Calculations on the (001) surface of Fe3Al2Si3 (P-1) (ending in Si over Fe, from the bulk band edges) with HSE06 yield an E_vac − E_CBM of 3.38 eV. With r²SCAN, we obtain for Zn4P6N12Se(110) surface (I-43m, no. 217) (outermost layer half a plane of P, subsurface 2 N, from the bulk band edges) an E_vac − E_CBM of 2.45 eV. With r2SCAN+rVV10, we obtain for C5H4N2O5Pb(10-1) surface (P21/c, no. 14) (outermost layer H (out of CHN), subsurface half a plane of Pb2H2O2, CN (out of CHN) and H2O2, from the bulk band edges) an E_vac − E_CBM of 3.04 eV. Calculations on La3InO6(010) surface (Cmc21, no. 36) (outermost layer 2 O, subsurface O and In, from the bulk band edges) with HSE06 yield an E_vac − E_CBM of 2.62 eV. With HSE06, we obtain for Ti6Ga2O(100) surface (Fm-3m, no. 225) (outermost layer Ti2Ga2, subsurface Ti4O, from the bulk band edges) an E_vac − E_CBM of 3.44 eV. Calculations on the (10-10) surface of KLaFe(CN)6 (P-31c) (ending in 2 N over KLaN2, from the bulk band edges) with r²SCAN yield an E_vac − E_CBM of 1.85 eV. Calculations on stibnite antimony trisulfide(101) surface (outermost layer S, subsurface S, from the bulk band edges) with r2SCAN+rVV10 yield an E_vac − E_CBM of 4.62 eV. With r²SCAN, we obtain for the (100) surface of cubic SrTiO3 (Pm-3m) (ending in TiO2 over SrO, from the bulk band edges) an E_vac − E_CBM of 4.26 eV. Experimentally, SrTiO3 (Pm-3m) has an electron affinity of 3.9 eV. With HSE06, we obtain for the (110) surface of NaAlTe2 (I4/mcm) (ending in half a plane of Na over Te, from the bulk band edges) an E_vac − E_CBM of 2.28 eV. Calculations on bismuth chromite(100) surface (Pnma, no. 62) (outermost layer 2 O, subsurface Bi, from the bulk band edges) with r2SCAN+U yield an E_vac − E_CBM of 2.82 eV. Calculations on Ca6Se5S(10-1) surface (C2/m, no. 12) (outermost layer Ca6Se5S, subsurface Ca6Se5S, from the bulk band edges) with r2SCAN+rVV10 yield an E_vac − E_CBM of 2.48 eV. With HSE06, we obtain for the (110) surface of tetragonal PbTiO3 (P4mm) (ending in half a plane of O over PbTiO, from the bulk band edges) an E_vac − E_CBM of 3.36 eV. Calculations on the (02-21) surface of ZnP2N4 (R-3) (ending in P over N, P and ZnN3, from the bulk band edges) with HSE06 yield an E_vac − E_CBM of 1.31 eV. With r2SCAN+U+rVV10, we obtain for RbCrI3(110) surface (C2/c, no. 15) (outermost layer RbI, subsurface Rb, from the bulk band edges) an E_vac − E_CBM of 3.56 eV. With HSE06, we obtain for Ag3InGa2Se6(103) surface (I-4, no. 82) (outermost layer 2 Se, subsurface Se and 3 Ga, from the bulk band edges) an E_vac − E_CBM of 4.80 eV. With r2SCAN+rVV10, we obtain for lithium hydrogen sulfate(010) surface (P21/c, no. 14) (outermost layer LiO, subsurface O, from the bulk band edges) an E_vac − E_CBM of 0.94 eV. With HSE06, we obtain for beryllium diphosphide(001) surface (C2/c, no. 15) (outermost layer BeP, subsurface 2 P, from the bulk band edges) an E_vac − E_CBM of 3.74 eV. Calculations on La6FeGe2S14(10-10) surface (P3, no. 143) (outermost layer half a plane of Fe, subsurface S, from the bulk band edges) with HSE06 yield an E_vac − E_CBM of 2.83 eV. With HSE06, we obtain for layered LiRhO2(10-14) surface (outermost layer LiRhO2, subsurface LiRhO2, from the bulk band edges) an E_vac − E_CBM of 1.89 eV. Calculations on CaMg3SiN4(110) surface (I41/a, no. 88) (outermost layer N, subsurface Ca, Ca and N, from the bulk band edges) with HSE06 yield an E_vac − E_CBM of 0.77 eV. Calculations on Ce3BeCrS7(10-11) surface (P63, no. 173) (outermost layer S, subsurface Be, half a plane of S, S and Ce, from the bulk band edges) with r²SCAN yield an E_vac − E_CBM of 4.33 eV. Calculations on Ba3In2P4(110) surface (C2/c, no. 15) (outermost layer Ba, subsurface P, from the bulk band edges) with HSE06 yield an E_vac − E_CBM of 1.55 eV. Calculations on the (010) surface of SrSn2O3 (Pcca) (ending in 2 Sn over 3 O, from the bulk band edges) with r2SCAN+rVV10 yield an E_vac − E_CBM of 3.36 eV. With HSE06, we obtain for cubic barium chloride(110) surface (outermost layer half a plane of BaCl2, subsurface BaCl2, from the bulk band edges) an E_vac − E_CBM of 0.61 eV.